| Compound | Space group | Case | Method | Result |
|---|---|---|---|---|
| rhombohedral CsYSeTe | No. 160 | at the lattice parameters of CsAcSeTe | PBEsol | lowest zone-centre optic mode frequency (negative when imaginary) 38.91 cm^-1; direction-averaged optical dielectric constant 5.867; directionally averaged long-wavelength refractive index 2.422; linear birefringence (e-ray index minus o-ray index) -0.355 |
| IrRuCuAl | F-43m | - | MACE-MPA-0 (machine-learned potential) | lowest zone-centre optic mode frequency (negative when imaginary) 126.0 cm^-1 |
| cubic LiTiPdTl | No. 216 | - | PET-OMAD-S (machine-learned potential) | lowest zone-centre optic mode frequency (negative when imaginary) 150.1 cm^-1; average κL at 300 K 3.435 W/(m K); directionally averaged lattice thermal conductivity at 300 K without isotope scattering 3.494 W/(m K) |
| tetragonal LuNi2Si2 | No. 139 | +2% [100] uniaxial strain, lateral dimensions fixed | r2SCAN | lowest zone-centre optic mode frequency (negative when imaginary) 130.8 cm^-1 |
| GeS2 | P63mc | on the lattice of TiS2 | HSE06+D3(BJ) | lowest zone-centre optic mode frequency (negative when imaginary) 39.70 cm^-1 |
| cubic PtIn2 | No. 225 | - | HSEsol | lowest zone-centre optic mode frequency (negative when imaginary) 141.9 cm^-1 |
| tetragonal SrRuP | No. 129 | -0.8% biaxial strain parallel to (001) | PBEsol | lowest zone-centre optic mode frequency (negative when imaginary) 85.60 cm^-1 |
| Si2SnGe | Cc | -2% uniaxial strain along [001] | PBEsol | lowest zone-centre optic mode frequency (negative when imaginary) 66.55 cm^-1 |
| AgCuCdSnSeS3 | P1 | +1.5% biaxial strain in the (010) plane | PET-MAD-S 1.6 (machine-learned potential) | lowest zone-centre optic mode frequency (negative when imaginary) 40.12 cm^-1 |
| triclinic Mg5ZnS2Se2Te2 | No. 1 | - | HSE06 | lowest zone-centre optic mode frequency (negative when imaginary) 52.64 cm^-1 |
| monoclinic InGaSe2I2 | No. 8 | under biaxial strain of +1.5% in the (010) plane, other dimensions fixed | HSE06+D3(BJ) | lowest zone-centre optic mode frequency (negative when imaginary) 30.40 cm^-1 |
| tetragonal CsRbCaCl4 | No. 107 | -1.2% biaxial strain parallel to (001) | r2SCAN | lowest zone-centre optic mode frequency (negative when imaginary) 32.54 cm^-1; direction-averaged optical dielectric constant 2.439; directionally averaged long-wavelength refractive index 1.562; linear birefringence (e-ray index minus o-ray index) -0.002 |
| orthorhombic Ni2Al | No. 36 | 2.5 GPa | MACE-MPA-0 (machine-learned potential) | lowest zone-centre optic mode frequency (negative when imaginary) 86.34 cm^-1 |
| hexagonal RbCaCO3F | No. 187 | at the lattice parameters of RbSrCO3F | PBEsol | lowest zone-centre optic mode frequency (negative when imaginary) -107.3 cm^-1; direction-averaged optical dielectric constant 2.432; directionally averaged long-wavelength refractive index 1.560; linear birefringence (e-ray index minus o-ray index) -0.126 |
| tetragonal TaMo8 | No. 139 | 4.5 GPa | EAM (force field) | lowest zone-centre optic mode frequency (negative when imaginary) 115.0 cm^-1 |
| tetragonal RuRhGa2 | No. 123 | - | PBEsol | lowest zone-centre optic mode frequency (negative when imaginary) 94.15 cm^-1; phonon-limited basal-plane resistivity at 300 K 5.882 μΩ-cm; ρc (phonon-limited, 300 K) 7.257 μΩ-cm; total EPC strength λ 0.201; electron mean free path at 300 K 19.50 nm |